Al on Zr's site next to Si on Hf's site in HfZrO4 in Pc (polar orthorhombic phase, Hf and Zr in alternate (001) planes, charge -1, atom: O with 1 Si at 1.77 Å, 1 Zr at 2.10 Å and 1 Hf at 2.26 Å, 1.8 Å from the defect) was studied in r2SCAN ΔSCF (remark: such values missed their lab check), where its core-level O 1s binding-energy shift (relative to the same site in the perfect crystal) equals -0.57 eV, its core-level O 1s binding-energy shift (relative to the mean over O's sites in the perfect crystal) equals -0.36 eV, its initial-state part of the O 1s shift (relative to the same site in the perfect crystal) equals -0.74 eV and its final-state (screening) part of the O 1s shift (relative to the same site in the perfect crystal) equals 0.17 eV. Within transition-state theory on HSE06-D3(BJ)//r2SCAN+rVV10, the reaction N-H* + MoO2Cl2 → N-MoO2Cl* + HCl at a full inhibitor layer of methanesulfonic acid (bound by MeSO3H + NH2* → CH3SO3* + NH3; 3.4 per nm²) on amorphous Si3N4 with 4.3 NH2 and 4.3 NH per nm² (1.16 nm² cell, gas at 10 Pa) (remark: not checked against measurements; its edge-sharing tetrahedra may be unusually reactive; one patch of a glass that a learned potential made; the slab has a lower form; with estimated vibrations) is found to have a log10 of the net rate per site in s⁻¹, ignoring competing reactions (250 °C) of -8.4, a log10 of the net rate per site in s⁻¹, ignoring competing reactions (400 °C) of -6.7 and a log10 of the net rate per site in s⁻¹, ignoring competing reactions (550 °C) of -5.6. F atom loss from gaseous MoF₂(NH₂) to form MoF(NH₂) was studied in r2SCAN-D4//ωB97X-D3(BJ) (remark: not checked against measurements), where its bond dissociation energy at 0 K equals 5.53 eV. CH₂OH* on the Mo/N-terminated β-Mo₂N(001) surface was studied in rev-vdW-DF2 (remark: the program warned about an electronic state), where its net Bader charge on the adsorbate equals -0.44 e, its work function change on adsorption (one adsorbate per 1.08 nm²) equals -0.40 eV and its highest harmonic wavenumber of the adsorbate equals 3625 cm-1. The reaction [C5H7O2]* + MoCl5 → Cl* + [C5H7O2]MoCl4* at a full inhibitor layer of acetylacetone (enol) (bound by Hacac → C5H7O2* + ½ H2; 2.5 per nm²) on pristine Ru(0001) (1.57 nm² supercell, gas pressure 10 Pa) was studied in transition-state theory on r2SCAN+rVV10 (remark: not checked against measurements; from a constrained structure, not a true saddle; the adsorbed precursor is ionized, so this holds only at about one per cell; the product can fall back, so it assumes a further step that takes 1 s; the top may be a constrained point on the way into the layer; with estimated vibrations), where its log10 of the net rate per site in s⁻¹, ignoring competing reactions (250 °C) equals 4.1, its log10 of the net rate per site in s⁻¹, ignoring competing reactions (400 °C) equals 4.1 and its log10 of the net rate per site in s⁻¹, ignoring competing reactions (550 °C) equals 3.3. Within ωB97M-V//ωB97X-D3(BJ), the gas-phase dissociative electron attachment e⁻ + AlCl(SMe) → Al(SMe)⁻ + Cl (remark: not checked against measurements) is found to have a thermochemical threshold energy at 0 K of 3.00 eV. Within scalar-relativistic PBE0, a two-atom system of uncharged Ti and Ag in free space (lowest-energy electronic solution found, vs. two non-interacting atoms) (remark: not checked against measurements) is found to have an interaction energy (2 Å apart) of 0.660 eV, an interaction energy (2.2 Å apart) of -0.646 eV and an interaction energy (2.4 Å apart) of -1.223 eV. Within HSE06 hybrid DFT, oxygen vacancy near the a-SiO₂/a-InGaZnO₄ interface (site in the amorphous InGaZnO₄ film, 1.3 Å off interface 1, bonds to 1 gallium and 2 indium) (remark: one site in one model; not converged with the cell's size; a lower structure may be missing; this method missed its lab check) is found to have an effective correlation energy U (charge +1) of -1.31 eV.